r2SCAN run on NaLuPo2(11-20) surface (R-3m), thickness t = 4.4 Å finished: IP = 5.29 eV
SevenNet-0 (machine-learned potential) run on Rb2RuCl5Br (I4mm) finished: lowest ω_opt(Γ) (< 0 if imaginary) = 19.09 1/cm
PBEsol+DMFT run on Ta2Mo3Fe (R-3m) finished: largest screened d-shell local moment in the paramagnetic phase = 1.055 Bohr magnetons, largest instantaneous d-shell moment m_inst = 2.042 Bohr magnetons, effective mass enhancement = 1.510
HSE06 run on L12 TiPd3, Si-on-Pd substitution (SiPd), on 1 of 24 sublattice sites finished: energy of substitution = 1.97 eV
PBEsol run on Sc2CS (P6_3/mmc) finished: average DOS within approximately ±0.2 eV of the Fermi level = 0.078 states/eV per atom
PBEsol run on TiW2Mn, thin (110)-oriented layer, ca. 9 Å thick, outermost titanium exchanged for zirconium finished: WF = 4.45 eV
r2SCAN+D4 run on InGa5AlSb7 (Cm), neutral missing Ga atom (VGa) (site 5 of 5), 28-atom simulation cell, with respect to the elemental phases (remark: doubtful) finished: energy of formation = 2.55 eV
PET-OMat-S (machine-learned potential) run on CaRhSb2 (P4/nmm) finished: C11 = 98.69 GPa, C12 = 37.22 GPa, C13 = 33.73 GPa, C33 = 70.23 GPa, C44 = -49.40 GPa
r2SCAN run on LaRhSi (P2_13) finished: atomic volume = 21.8 Å3/atom
SevenNet-0 (machine-learned potential) run on Ca2Cu2Ga (C2/c), (010) surface, 11.1 Å film finished: E_surf = 0.65 J m⁻²
PBEsol run on Pt2NiAg(110) surface (P4/mmm), thickness t = 5.8 Å finished: WF = 5.22 eV
r2SCAN run on Sr2Pt4Si3 (C2), neutral Sr antisite on the Pt site (SrPt) (4-fold site), 36-atom simulation cell, with respect to the elemental phases (remark: doubtful: the cells may differ in a second way, such as a distortion that only some of them made, so their differences needn't come from the stated change) finished: energy of formation = 2.36 eV
HSE06 run on BaMnP2Se8(10-10) surface (P-3), thickness t = 5.3 Å finished: highest spin magnetic moment among all atomic sites = 4.171 Bohr magnetons
vdW-DF-cx run on Zr2PS2 (R-3m), Cl substituting for S, 1 in 14 finished: average DOS within approximately ±0.4 eV of the Fermi level = 0.339 states/eV per atom
LDA run on InGaAl2O6 (R-3) finished: calculated largest Eg near the Fermi energy = 3.134 eV, calculated gap between the highest occupied and lowest unoccupied levels = 3.134 eV
PBEsol run on Mn(10-11) surface (R-3m), thickness t = 10.6 Å (remark: doubtful) finished: average nearest-neighbor distance ⟨dNN⟩ = 2.399 Å, slab thickness between the outermost nuclei = 9.222 Å, shortest interatomic distance d_min = 2.377 Å
r2SCAN run on Ca6AlFeO2 (Fm-3m) finished: density = 2.631 g/cm^3, average nearest-neighbor distance ⟨dNN⟩ = 2.611 Å, lattice parameter along the a axis = 9.645 Å, mean interatomic distance between aluminum and its 12 nearest neighbouring atoms = 3.410 Å, mean interatomic distance between iron and its 12 nearest neighbouring atoms = 3.410 Å
LDA run on MgNi2Cu3(0001) surface (R-3m), thickness t = 18.8 Å (remark: doubtful) finished: average DOS within approximately ±0.2 eV of the Fermi level = 0.690 states/eV per atom
r2SCAN+rVV10 run on HfPt2S3Se3, ultrathin sheet (remark: doubtful) finished: electron affinity = 4.94 eV
r2SCAN+D3(BJ) run on ordered Zr0.5Ti0.5Te2 (P2/m) (remark: doubtful) finished: average DOS within approximately ±0.4 eV of the Fermi level = 0.360 states/eV per atom
LDA run on InN (F-43m), Nb substituting for In, 1 in 16 finished: highest spin magnetic moment among all atomic sites = 0.000 Bohr magnetons
r2SCAN+rVV10 run on Co4GaAl3 (Pmmm) finished: average DOS within approximately ±0.4 eV of the Fermi level = 0.474 states/eV per atom
LDA run on ZrNb2Te6 (C2/m), ultrathin sheet, thickness of 2 layers finished: WF = 4.99 eV
HSE06 run on Pt2ZnGe2, thin (11-20)-oriented layer, thickness ≈ 9 Å, indices referred to the ordered cell, Pd substituted for the outermost Pt finished: calculated Eg = 0.00 eV
PBEsol run on Pt3Ni2Al(010) surface (Cmmm), thickness t = 5.8 Å finished: WF = 5.27 eV
PET-OMat-S (machine-learned potential) run on VAu2 (Cmcm) (remark: doubtful) finished: formation energy per atom = -0.02 eV/atom
r2SCAN run on In4GaAsSb4(11-20) surface (R3m), thickness t = 9.0 Å finished: E_surf = 0.44 J m⁻²
r2SCAN run on Ti3Ir2NiGa3(10-10) surface (P-62m), thickness t = 6.1 Å finished: average DOS within approximately ±0.2 eV of the Fermi level = 0.999 states/eV per atom
r2SCAN run on GdVO4(001) surface (I4_1/a), thickness t = 11.3 Å finished: net magnetization = 1.17 μB/atom
r2SCAN run on Ag2HgGeS4 (I-42m), Se-on-S substitution (SeS), on 1 of 16 sublattice sites finished: lattice parameter along the a axis = 5.648 Å, c-axis lattice parameter = 11.71 Å, average distance from the dopant site to its 4 nearest neighbors = 2.594 Å, relative change in volume per atom = 0.790 %
PBEsol run on AuGaS2 (Cc), Ge substituting for Ga, 1 in 8 (remark: doubtful) finished: calculated largest Eg near the Fermi energy = 0.312 eV
r2SCAN run on ZnAl4GeN6 (Cm), neutral Al vacancy (site 1 of 2), 36-atom cell finished: mean outward NN displacement Δr around the defect = 0.250 Å, greatest distance moved by any host atom = 0.298 Å